{"compound": "Ni_4 cluster on TiN(111) with O at 100% of the next-layer N sites", "system": "unreacted with the surface", "method": "r2SCAN+rVV10", "remark": "this method missed its lab check; an idealized termination", "energy of the heaped or upright form less the flat-lying form [eV]": -0.29}
{"compound": "a 6-atom Ru cluster on a free monolayer of MoS2, with one top S in 16 missing", "system": "unreacted with the surface", "method": "r2SCAN+rVV10", "remark": "this method missed its lab check; the flat form isn't level", "energy of the heaped or upright form less the flat-lying form [eV]": -1.68}
{"compound": "a 6-atom Ni cluster on hydroxylated α-Al2O3(0001), with 15.3 bridging OH per nm²", "system": "unreacted with the surface", "method": "HSE06+D3(BJ)//r2SCAN+rVV10", "remark": "the same calculation in r2SCAN+rVV10 missed its lab check; the flat form isn't level", "energy of the heaped or upright form less the flat-lying form [eV]": 0.62}